| Compound | Space group | System | Theory | Remark | Result |
|---|---|---|---|---|---|
| 2H-AlN | - | Sb substituting for N, charge +2, spin 1, about Cs symmetry, nucleus: Al with 4 N at 1.87 to 2.04 Å, 1 Sb at 2.56 Å and 3 Al at 2.57 to 2.58 Å, 2.56 Å from the atom with the most spin | PBEsol on HSE06 geometries | the isotropic part lacks core polarization | ²⁷Al Fermi contact coupling A_iso -8.49 MHz; ²⁷Al dipolar hyperfine coupling b (A_∥ = a_iso + 2b) 2.48 MHz |
| InGaZnO4 (amorphous, low density, 5.24 g/cm³) | - | In atom (with a share of the trapped electrons; neighbours O at 2.10, 2.20, 2.25 and 2.63 Å; nearest metal In at 2.83 Å; 4.36 Å from the defect) at interstitial H (charge -1; as a hydroxyl; nearest metals Zn at 2.5 Å, Zn at 2.6 Å, In at 2.8 Å, Ga at 2.9 Å and Zn at 3.1 Å) | HSE06 on r²SCAN geometries | such values missed their lab check, which had only other elements; a learned potential made the glass; the structure isn't a minimum in HSE06; metals trap two of the electrons, and in HSE06 such forms are almost never as stable as charge +1 | ¹¹⁵In quadrupolar coupling constant C_Q -386 MHz; η (EFG) 0.73 |
| bare (0001) face of hexagonal-phase La2O3 | - | etch step COF2(g) → COF (on 1 La and 1 O) + F (on 3 La), with the surface's La-O formed (COF2 breaking its C-F bond), 1.20 nm² slab model | HSE06-D3(BJ)//r²SCAN+rVV10 | the saddle covers only a later part of the step | theoretical gap between the highest occupied and lowest unoccupied levels of the thin slab at the TS, including surface states 5.41 eV |
| O vacancy near the interface of amorphous SiO2 on monolayer MoS2 | - | 4.1 Å from interface 1 in a-SiO2, coordinated by 2 Si | TASK | one site in one model; one charge is only metastable; the same calculation in HSE06 missed its lab check | CTL (+1/0) referenced to the VBM of single-layer MoS2 -2.13 eV |
| monoclinic Ga2O3 | - | Nb substituting for Ga, charge +1, spin 1/2, on the Ga site with 6 O at a mean 2.00 Å, about Cs symmetry, nucleus: Nb with 6 O at 1.97 to 2.14 Å, part of the defect and with the most spin | PBEsol on HSE06 geometries | transition-metal guests' couplings missed their lab check; much of the isotropic part may be the PAW potential's error; the PAW potential put a test molecule's isotropic part far off; the orbital term is left out, and may be large | isotropic hyperfine parameter a(⁹³Nb) -7.91 MHz |
| zinc blende InSb | F-43m, cubic | Er substituting for In | r²SCAN+rVV10 with HSE06 band edges | this method missed its lab check | sole stable charge state 0.00 e |
| LaF3(0001) | - | ligand transfer F* + B(OCH3)3 → OCH3* + BF(OCH3)2, which hands OCH3 to a top La atom (originally bonded to 9 F), 1.33 nm² cell | HSE06-D3(BJ)//r²SCAN+rVV10 | r2SCAN+rVV10 missed its lab check on barriers; a higher saddle may lie on the way; a lower path may exist; the saddle covers only a later part of the step | activation barrier relative to the adsorbed state 1.25 eV; transition-state energy relative to the separated reactants 0.03 eV |
| (111) face of bare aluminum | - | ordered monolayer of the phosphonic acid C2H7O3P (R-PO(OH)2 → RPO3H* + ½ H2, R = ethyl), 4.15 × 10¹⁴ molecules/cm², 2 per cell | r²SCAN+rVV10 on rev-vdW-DF2 geometries | not checked against measurements | bare-surface work function Φ_0 4.15 eV |
| amorphous In-Ga-Zn oxide (In:Ga:Zn = 4:1:1) | - | O atom (bonded to 2 In and 1 Ga; 2.96 Å from the defect) at interstitial H (charge -1; as a hydroxyl; nearest metals Zn at 2.4 Å, In at 2.5 Å, Zn at 2.7 Å, In at 2.8 Å and In at 3.0 Å) | LAK on r²SCAN geometries | such values missed their lab check; a learned potential made the glass; it may ionize in a larger cell; metals trap two of the electrons, and in HSE06 such forms are almost never as stable as charge +1 | ¹⁷O quadrupole coupling C_Q (eQV_zz/h) 4.62 MHz |
| α-cristobalite SiO2(101) slab bearing 4.9 single silanols (≡Si-OH) per square nanometer of surface | - | band of the wag of CH2 bonded to C and Mo (mixed with the rock of CH3 bonded to C; one mode per cell) at the reacting site after the step O-MoCl4* + AlEt3 → O-MoEtCl3* + AlEt2Cl (earlier: MoCl5 binds at O-H and loses Cl as HCl), A_cell = 1.6 nm² | rev-vdW-DF2 | such values missed their lab check in r2SCAN+rVV10; the product may have lower forms | ν̃_harm 1134 cm-1 |
| Pt2Si | I4/mmm, tetragonal | freestanding 2.96-nm-thick (101)-oriented thin film, 27 atomic planes, both surfaces ending in Pt 0.82 Å above the adjacent Si plane as cut | PBEsol + non-self-consistent spin-orbit coupling on rescaled r²SCAN geometries | - | N(E_F) 0.282 states/(eV atom) |
| 4H-SiC(000-1), with one H on each top C atom | - | etch step (*Si)2CH2 + H(g) → (*Si)CH3 + *Si• (H• breaking the C-Si back bond, from the C side; once the site has reacted with 1 H2), 0.98 nm² cell | r²SCAN+rVV10 | this method missed its lab check on barriers; a lower path may exist; for an etchant aimed at that atom, though a free one may go elsewhere; on the hexagonally stacked one of this polytype's two terraces; semilocal DFT tends to lower or remove radicals' barriers | activation barrier relative to the adsorbed reactants 0.32 eV; transition-state energy relative to the separated reactants 0.23 eV; back-reaction barrier 1.90 eV; overall energy barrier (largest rise from any state to a later one) 0.32 eV |